compound, space group, theory, result
Cu2MnTe4, Imma, DFT (r2SCAN), magnitude of m_s(Mn) with SOC 3.73 μB; total spin magnetic moment with spin-orbit coupling 3.08 μB per formula unit
Sr2YbOsO6, P21/c, DFT (r2SCAN), magnitude of m_s(Yb) with SOC 0.79 μB; magnitude of m_s(Os) with SOC 1.27 μB
TlNpO2(CO3), P6_3/mmc, r²SCAN+U, magnitude of m_s(Np) with SOC 1.50 μB
Tl2NpI2Br4, C2/m, r²SCAN+rVV10, magnitude of m_s(Np) with SOC 2.84 μB
AgMnSnSe4, Imma, DFT (r2SCAN), magnitude of m_s(Mn) with SOC 3.97 μB; total spin magnetic moment with spin-orbit coupling 3.93 μB per formula unit
Ti2CoIr2CuAl2, P-4m2, DFT (r2SCAN), magnitude of m_s(Co) with SOC 1.52 μB
TaFeIrGa, F-43m, DFT (r2SCAN), magnitude of m_s(Fe) with SOC 2.10 μB
FePd6Te, P4/mmm, DFT (r2SCAN), magnitude of m_s(Fe) with SOC 3.60 μB; total spin magnetic moment with spin-orbit coupling 4.46 μB per formula unit
CsGdCdTe3, Cmcm, r²SCAN+rVV10, magnitude of m_s(Gd) with SOC 6.99 μB
TlBa3US6, R-3c, r²SCAN+rVV10, magnitude of m_s(U) with SOC 1.08 μB
MoSe6ICl6, P-1, r²SCAN+U+rVV10, magnitude of m_s(Mo) with SOC 0.90 μB; total spin magnetic moment with spin-orbit coupling 1.00 μB per formula unit
CuHgMn2O6, C2/m, r²SCAN+U, magnitude of m_s(Cu) with SOC 0.63 μB; magnitude of m_s(Mn) with SOC 2.60 μB
TlZnCrSe3, P21/m, DFT (r2SCAN), magnitude of m_s(Cr) with SOC 2.97 μB
K2NaUCl6, P2_1/c, r²SCAN+U, magnitude of m_s(U) with SOC 2.61 μB; total spin magnetic moment with spin-orbit coupling 2.90 μB per formula unit
Ni9Sb2As, P4/mmm, DFT (r2SCAN), magnitude of m_s(Ni) with SOC 0.15 μB; total spin magnetic moment with spin-orbit coupling 1.32 μB per formula unit
Hg2CrF8, C2/m, r²SCAN+U+rVV10, magnitude of m_s(Cr) with SOC 1.64 μB; total spin magnetic moment with spin-orbit coupling 2.00 μB per formula unit
FrCm(SO4)2, P-3, DFT (r2SCAN), size of the spin moment μ_S per curium atom with spin-orbit interaction included 6.25 μB
MnFeSb, F-43m, DFT (r2SCAN), magnitude of m_s(Mn) with SOC 3.94 μB; magnitude of m_s(Fe) with SOC 2.06 μB; total spin magnetic moment with spin-orbit coupling 2.00 μB per formula unit
Fe2Ni3Ir, P21/m, DFT (r2SCAN), magnitude of m_s(Fe) with SOC 3.14 μB; magnitude of m_s(Ni) with SOC 0.83 μB; magnitude of m_s(Ir) with SOC 0.70 μB; total spin magnetic moment with spin-orbit coupling 9.08 μB per formula unit
AmCl3·6H2O, P2/c, r²SCAN+rVV10, magnitude of m_s(Am) with SOC 5.35 μB; total spin magnetic moment with spin-orbit coupling 5.84 μB per formula unit
C22H18CuN2O18Yb2, P-1, r²SCAN+rVV10, magnitude of m_s(Yb) with SOC 0.84 μB; magnitude of m_s(Cu) with SOC 0.65 μB; total spin magnetic moment with spin-orbit coupling 0.83 μB per formula unit
CaCrTeO6, P-31c, DFT (r2SCAN), magnitude of m_s(Cr) with SOC 1.64 μB
TlCrRuO6, P312, DFT (r2SCAN), magnitude of m_s(Cr) with SOC 1.58 μB; magnitude of m_s(Ru) with SOC 1.40 μB
Ti2Sn, Pnma, DFT (r2SCAN), magnitude of m_s(Ti) with SOC 0.63 μB